r2SCAN+U+rVV10 gives monoclinic RbHgFe2Cl8 [C2/m] a mean electron effective mass of 0.72 m_e.
r2SCAN+rVV10 predicts that DyErGeCl2 [P3m1] has a volume of 26 Å³/atom.